Q: What does r2SCAN give for brannerite-type CdV2O6 (space group No. 12)?
A: The mass density is 4.80 g/cm3, the energy above the convex hull of competing phases is -12 meV/atom and the cohesive energy of the solid is 5.35 eV/atom.
Measurements on it find a density of 4280 kg/m³.

Q: What does r2SCAN+rVV10 give for CsGaSe2-mC16?
A: The mass density is 4.50 g/cm3, the energy above the convex hull of competing phases is 24 meV/atom and the cohesive energy of the solid is 3.46 eV/atom.